Within PBE0-D3(BJ), the gas-phase reaction cyclo[CH2CHCHCH2CHCHCHCH] → cyclo[CHCHCHCHCHCHCHCH] + H2 (remark: not checked against measurements) is found to have a molar enthalpy of reaction at 298 K of 106.5 kJ mol⁻¹ and a ΔS_rxn (298 K, 1 bar) of 113 J/(mol K).
Within HSE06 ΔSCF on r2SCAN+rVV10 geometries, a Br atom (bonded to Si of the surface) of reacted HfBr4 (split into Br3ClHf (with Cl from the slab, with no bond to the surface) and Br (on Si)) on (2×1)-reconstructed Si(100) surface with each dimer atom capped by one Cl (at a coverage of 0.85/nm²) (remark: its lab check passed, but had no case like this; other products may be lower) is found to have a BE(Br 3d5/2) relative to E_vac of the surface prior to adsorption (single-line experimental calibration) of 74.68 eV.